| Crystal | Symmetry | Method | Result |
|---|---|---|---|
| Zr$_{2}$FeAu | P4/mmm, #123 | r2SCAN meta-GGA | mean Bader charge (Zr) 1.36 e; mean Bader charge (Fe) -1.20 e; mean Bader charge (Au) -1.52 e |
| V$_{2}$CrIr$_{5}$ | Pbam, #55 | r2SCAN meta-GGA | mean Bader charge (V) 1.34 e; mean Bader charge (Cr) 0.94 e; mean Bader charge (Ir) -0.72 e |
| Cu$_{6}$Ga | R-3, #148 | r2SCAN meta-GGA | mean Bader charge (Cu) -0.03 e; mean Bader charge (Ga) 0.17 e |
| BaAcSbTe | R3m | r2SCAN+rVV10 | mean Bader charge (Ba) 1.36 e; mean Bader charge (Ac) 1.83 e; mean Bader charge (Sb) -1.79 e; mean Bader charge (Te) -1.40 e |
| YSc$_{2}$Te$_{4}$ | C2/m, #12 | r2SCAN+rVV10 | mean Bader charge (Y) 1.74 e; mean Bader charge (Sc) 1.64 e; mean Bader charge (Te) -1.25 e |
| La$_{5}$PtTe$_{2}$ | Pbam, #55 | r2SCAN+rVV10 | mean Bader charge (La) 1.09 e; mean Bader charge (Pt) -2.34 e; mean Bader charge (Te) -1.56 e |
| ScRu$_{2}$Si$_{2}$ | I4/mmm, #139 | r2SCAN meta-GGA | mean Bader charge (Sc) 1.70 e; mean Bader charge (Ru) -1.26 e; mean Bader charge (Si) 0.41 e |
| SrCu$_{2}$SbAs | P4/nmm, #129 | r2SCAN meta-GGA | mean Bader charge (Sr) 1.42 e; mean Bader charge (Cu) -0.03 e; mean Bader charge (Sb) -0.74 e; mean Bader charge (As) -0.62 e |
| TaNb$_{4}$S$_{8}$ | P6$_{3}$/mmc, #194 | r2SCAN meta-GGA | mean Bader charge (Ta) 1.89 e; mean Bader charge (Nb) 1.51 e; mean Bader charge (S) -0.99 e |
| 2-MnP$_{4}$ | P-1, #2 | r2SCAN meta-GGA | mean Bader charge (Mn) 0.57 e; mean Bader charge (P) -0.14 e |
| La2CuAu3Zn4 | P-4m2 | r2SCAN meta-GGA | mean Bader charge (La) 1.64 e; mean Bader charge (Cu) -0.35 e; mean Bader charge (Au) -1.18 e; mean Bader charge (Zn) 0.15 e |
| Ti$_{7}$TaC$_{8}$ | Fm-3m, #225 | r2SCAN meta-GGA | mean Bader charge (Ti) 1.79 e; mean Bader charge (Ta) 2.08 e; mean Bader charge (C) -1.83 e |
| GaPO$_{2}$S$_{2}$ | P1, #1 | r2SCAN meta-GGA | mean Bader charge (Ga) 1.68 e; mean Bader charge (P) 2.87 e; mean Bader charge (O) -1.47 e; mean Bader charge (S) -0.80 e |
| SrSiO3 | Pm-3m | r2SCAN meta-GGA | mean Bader charge (Sr) 1.60 e; mean Bader charge (Si) 3.32 e; mean Bader charge (O) -1.64 e |
| La$_{5}$Mg$_{2}$Sn | I4/mmm, #139 | r2SCAN meta-GGA | mean Bader charge (La) 0.55 e; mean Bader charge (Mg) -0.42 e; mean Bader charge (Sn) -1.92 e |
| Rh6Zn5Al | Cmmm | r2SCAN meta-GGA | mean Bader charge (Rh) -0.73 e; mean Bader charge (Zn) 0.46 e; mean Bader charge (Al) 2.03 e |
| Ba$_{2}$OTe | P4/nmm, #129 | r2SCAN+rVV10 | mean Bader charge (Ba) 1.44 e; mean Bader charge (O) -1.46 e; mean Bader charge (Te) -1.42 e |
| MnGe$_{13}$Si$_{17}$P | Pm, #6 | r2SCAN meta-GGA | mean Bader charge (Mn) 0.72 e; mean Bader charge (Ge) -0.19 e; mean Bader charge (Si) 0.17 e; mean Bader charge (P) -1.23 e |
| Mg3HfCu8 | P3m1 | r2SCAN meta-GGA | mean Bader charge (Mg) 1.57 e; mean Bader charge (Hf) 1.37 e; mean Bader charge (Cu) -0.76 e |
| Ca3Bi2O | Cmcm | r2SCAN+rVV10 | mean Bader charge (Ca) 1.42 e; mean Bader charge (Bi) -1.38 e; mean Bader charge (O) -1.51 e |
| HfNi15Si4 | P4/mmm | r2SCAN meta-GGA | mean Bader charge (Hf) 1.57 e; mean Bader charge (Ni) -0.22 e; mean Bader charge (Si) 0.43 e |
| CsFeMo2O8 | P-3 | r2SCAN+U | mean Bader charge (Cs) 0.91 e; mean Bader charge (Fe) 2.06 e; mean Bader charge (Mo) 2.76 e; mean Bader charge (O) -1.06 e |
| Rb4SnSiSe6 | P1 | r2SCAN+rVV10 | mean Bader charge (Rb) 0.82 e; mean Bader charge (Sn) 1.25 e; mean Bader charge (Si) 2.20 e; mean Bader charge (Se) -1.12 e |
| Ba$_{2}$ThO$_{4}$ | Pbam, #55 | r2SCAN meta-GGA | mean Bader charge (Ba) 1.53 e; mean Bader charge (Th) 2.66 e; mean Bader charge (O) -1.43 e |
| TlPbI$_{3}$ | Cmcm, #63 | r2SCAN+rVV10 | mean Bader charge (Tl) 0.63 e; mean Bader charge (Pb) 1.01 e; mean Bader charge (I) -0.55 e |
| C$_{26}$H$_{34}$I$_{2}$N$_{6}$Ni | P-1, #2 | r2SCAN+rVV10 | mean Bader charge (N) -0.57 e; mean Bader charge (H) 0.04 e; mean Bader charge (Ni) 0.54 e; mean Bader charge (C) 0.09 e; mean Bader charge (I) -0.43 e |
| MgIn$_{8}$Ga$_{2}$ | Cmmm, #65 | r2SCAN meta-GGA | mean Bader charge (Mg) 1.39 e; mean Bader charge (In) -0.12 e; mean Bader charge (Ga) -0.21 e |
| La$_{3}$Ni$_{8}$Au | R3m, #160 | r2SCAN meta-GGA | mean Bader charge (La) 1.24 e; mean Bader charge (Ni) -0.38 e; mean Bader charge (Au) -0.69 e |
| GaRhF$_{6}$ | R-3, #148 | r2SCAN meta-GGA | mean Bader charge (Ga) 2.23 e; mean Bader charge (Rh) 1.75 e; mean Bader charge (F) -0.66 e |
| BaIr2Cu | R3m | r2SCAN meta-GGA | mean Bader charge (Ba) 1.33 e; mean Bader charge (Ir) -0.66 e; mean Bader charge (Cu) -0.01 e |
| NaSi$_{2}$O$_{4}$(OH)·H$_{2}$O | Fdd2, #43 | r2SCAN meta-GGA | mean Bader charge (Na) 0.90 e; mean Bader charge (H) 0.64 e; mean Bader charge (Si) 3.34 e; mean Bader charge (O) -1.58 e |
| Co$_{6}$GaB$_{2}$ | Immm, #71 | r2SCAN meta-GGA | mean Bader charge (Co) 0.09 e; mean Bader charge (Ga) 0.29 e; mean Bader charge (B) -0.41 e |